ZrAu2Al [P63/mmc], -2.4% biaxial strain in the (0001) plane / DFT (LDA) / density of states within about 0.2 eV of the Fermi energy 0.557 states/eV per atom / energy relative to the unstrained structure 17.73 meV atom⁻¹ / average in-plane stress (tensile positive) -6.536 GPa
Ru4NiAl3 [P4/mmm] / DFT-PBEsol / atomic volume 12.9 Å3/atom
NiZnAs [F-43m] / DFT-r2SCAN / a 5.618 Å / density 7.455 g/cm³ / average nearest-neighbor distance ⟨dNN⟩ 2.433 Å / d_min(Ni–any atom) 2.433 Å
Li2GeSe3 [Imm2] / PET-OMat-S (machine-learned potential) / frequency of the lowest Γ-point optical mode (negative values denote imaginary frequencies) 51.14 1/cm
C15b Laves phase MgCu4Sn, -0.75% uniaxial strain along [001] / DFT-PBEsol / density of states within about 0.2 eV of the Fermi energy 0.149 states/eV per atom / energy relative to the unstrained structure 0.383 meV atom⁻¹ / uniaxial stress σ (positive in tension) -1.038 GPa
M'-type LuTaO4 / BEEF-vdW / direction-averaged hole mass mh (harmonic mean) 2.054 m_0
Ca2BiSbO6 [R-3] / DFT-r2SCAN / atomic volume 14.1 Å3/atom
Pd5Ag2Se [I4mm] / HSE03+SOC / calculated E_gap 0.00 eV